- K3Sc3Se2STe3 (Cm), +0.8% uniaxial strain along [100]: DFT (PBEsol) strain energy E_s 0.327 meV atom⁻¹, uniaxial normal stress (compression negative) 0.475 GPa
- La2Ag3Cu (Cm): r2SCAN meta-GGA formation enthalpy -0.26 eV/atom